Simulation summary

Calculations on the reaction H* + H* → H2(g) (recombinative desorption) with one atom from each of two neighbouring top atoms that aren't dimerised (SiH-H and SiH-H) on Si(001)-(2×1):H at an in-plane strain of +1.5% (2.44 nm² surface cell) with transition-state theory on ωB97M-V//r2SCAN+rVV10 (remark: r2SCAN+rVV10 missed its lab check on barriers; a lower path may exist) yield a log10 of the rate constant of crossing the barrier in s⁻¹ (400 °C) of -7.6, a log10 of the rate constant of crossing the barrier in s⁻¹ (600 °C) of -2.3, a log10 of the rate constant of crossing the barrier in s⁻¹ (800 °C) of 1.0 and a log10 of the rate constant of crossing the barrier in s⁻¹ (1000 °C) of 3.3.